Computed values

- alpha-Al2O3 in R-3c, Sc on Al's site, charge -1, 1 unpaired electron: HSE06 nearest-neighbor Sc–O distance 2.00 angstrom, Sc–O stretching force constant for the nearest O atom 10.8 eV/Å², separation of scandium from its 2nd nearest neighbouring oxygen atom 2.05 angstrom, bond-stretching force constant between scandium and its 2nd closest oxygen atom 10.0 eV/Å², 3rd shortest Sc–O interatomic distance 2.06 angstrom, k_stretch(Sc–O) for the 3rd nearest O 9.0 eV/Å²
- CH2 adsorbed on Si-terminated IrSi(011) (axes b < a < c) precovered with 8.9 CH3 per nm², in-plane cell area 1.57 nm²: rev-vdW-DF2 (remark: the layer has a lower arrangement that the search missed) shortest interfacial C–Ir bond, adsorbate C to surface Ir 2.08 angstrom, longest C-H bond length in the adsorbate 1.10 angstrom
- monoclinic β polymorph of Ga2O3 (C2/m) with O-site I doping (site fraction 5.56%, dopant density 3.2×10²¹/cm³), periodic neutral doping, site next to 3 Ga atoms (1 tetrahedral), host r2SCAN lattice, without spin-orbit coupling: TASK on r²SCAN geometries (remark: the same calculation in HSE06 missed its lab check; the mass is rough, as the band is strongly mixed) electron effective mass from the plasma frequency 0.684 m_e, unscreened Drude plasma energy 2.53 eV
- substitutional Mg on the Al site at the Σ3 (111)[1-10] symmetric tilt grain boundary of CsCl-type RhAl, areal solute density 1/0.61 nm⁻²: PBEsol (remark: not checked against measurements; the fracture surfaces are metastable) change in Griffith work of interfacial separation per solute atom (Rice-Wang, negative if embrittling), solute at the energetically preferred site on either fracture surface -0.53 eV
- bare AlN(10-10) surface, ordered monolayer of the alcohol C4H10O (R-OH → RO* + H*, R = butyl, H* on a surface anion), Γ = 3.24 molecules nm⁻², 1/cell: optB88-vdW on rev-vdW-DF2 geometries (remark: not checked against measurements) grafting energy per molecule from the vapour onto the ungrafted surface (favourable when negative) -3.81 eV
- β-Ga2O3 in C2/m, Ca on Ga's site next to interstitial Li, in its lowest form at each charge: HSE06 (remark: the supercell may bias an open shell's anisotropy; not checked against measurements) CTL (+1/0) referenced to the valence band edge, cell volume changed hydrostatically by -1.5% 0.496 eV, CTL (+1/0) referenced to the valence band edge, cell volume changed hydrostatically by +1.5% 0.520 eV, Fermi level above E_V at which the stable charge state changes between +1 and 0, with -2% biaxial strain in the (001) plane 0.512 eV, Fermi level above E_V at which the stable charge state changes between +1 and 0, with +2% biaxial strain in the (001) plane 0.424 eV, ε(+1/0) − E_VBM under [100] uniaxial stress at -1% strain 0.501 eV, ε(+1/0) − E_VBM under [100] uniaxial stress at +1% strain 0.504 eV
- gallium monophosphide (GaP), As_Ga, uncharged: HSE06 (partly with r²SCAN force constants) + T-matrix (remark: not checked against measurements; from a small supercell, whose images affect the defect strongly; the force constants are rough) lowest phonon resonance frequency (sharp or broad resonance) in the scattering phase shifts 1.9 THz
- amorphous In-Zn oxide (In:Zn = 2:1), O atom (neighbours In at 2.12 Å (which has 5 O), In at 2.13 Å (5 O), In at 2.18 Å (5 O)), defect-free, quenched sample 5: r²SCAN ΔSCF (remark: not checked against measurements; a learned potential made the glass) O 1s BE shift vs. mean O BE of the defect-free film 0.19 eV
- bixbyite diindium trioxide, (C_O–F_O) defect complex, charge 0, spin 1/2, about C1 symmetry, nucleus: F with 2 In at 2.16 to 2.19 Å, part of the defect, 3.0 Å from the atom with the most spin: HSE06 (remark: this charge is never the stable one; in a test radical the isotropic part was over 25% off the all-electron value) principal fluorine-19 hyperfine coupling closest to zero -3.42 MHz, principal fluorine-19 hyperfine coupling of intermediate magnitude -5.17 MHz, principal value of A(¹⁹F) with the largest magnitude 24.9 MHz, A_FC^core(¹⁹F) -4.51 MHz
- Nb4N3 in I4/mmm, Mo on Nb's site, the lowest of the inequivalent sites: r2SCAN (remark: not checked against measurements) solution energy of Mo relative to bulk Mo and bulk Nb 1.18 eV
- gallium mononitride (GaN), (P_N–F_i) defect complex, charge -1, Cs symmetry, local vibrational mode: the highest of 9, mostly of atoms other than the defect's F: HSE06 at r²SCAN's lattice (remark: the structure may be metastable in r2SCAN) harm. freq. 810 cm^-1
- bare monoclinic ZrO2(-111), B atom (bonded to 3 Cl, and to O of the surface) of intact adsorbed BCl3, coverage 0.75 per nm²: r²SCAN ΔSCF on r²SCAN+rVV10 geometries (remark: its lab check passed, but had no case like this) B 1s BE (vs. E_vac of the adsorbate-free surface, one-point calibration to experiment) 197.64 eV
- ordered Hf0.5Zr0.5O2 in Pc, (W_Hf–O_i) defect complex, polar orthorhombic phase, Hf and Zr in alternate (001) planes, charge 0, at a 3-fold site of O, C1 symmetry, local vibrational mode: the highest of 2, mainly a stretch of W-O: PBEsol at r²SCAN's lattice (remark: its lab check passed, but had no case like this) harm. freq. 823 cm^-1
- B3-type GaN with cation-site occupancies of 16.7% Li and 16.7% Nb, zero stress, one Ga32Li8Nb8N48 special quasirandom structure (SQS): r²SCAN+rVV10 Ga effective coordination number 3.8, mean interatomic distance from Ga to its bonded neighbors 1.941 angstrom, Nb effective coordination number 3.9, mean interatomic distance from Nb to its bonded neighbors 1.943 angstrom, Li effective coordination number 3.7, mean interatomic distance from Li to its bonded neighbors 2.034 angstrom
- AlH(CH3)2* + NiCl2* -> AlH(CH3)2Cl* + NiCl* on Al-terminated NiAl (100): harmonic transition-state theory on optB88-vdW//rev-vdW-DF2 (remark: the same calculation in rev-vdW-DF2 missed its lab check on barriers) 200 °C forward rate constant per site at unit coverages, log10(k/s⁻¹) 9.1, 300 °C forward rate constant per site at unit coverages, log10(k/s⁻¹) 9.6, 400 °C forward rate constant per site at unit coverages, log10(k/s⁻¹) 10.0
- Al(CH3)F(ads) → AlF(ads) + CH3(ads) on mixed-terminated (Al/Ru) RuAl(110): optB88-vdW//rev-vdW-DF2 (remark: this method puts whole depositions too far uphill) ΔE of reaction with adsorbates at infinite separation -0.16 eV